Task: estimate the DFT (PBE) result for ordered RbCl$_{0.5}$Br$_{0.5}$(110) (space group P4/mmm, no. 123) (5.8 Å film).
Answer: surface energy 0.15 J/m2